When Cd6SSe5 [R3, rhombohedral] is calculated with Stillinger-Weber (force field), the bulk modulus is 55 GPa.

We ran GFN1-xTB (tight binding) on VSi5C6 [P-4m2] and found that its bulk modulus is 174 GPa.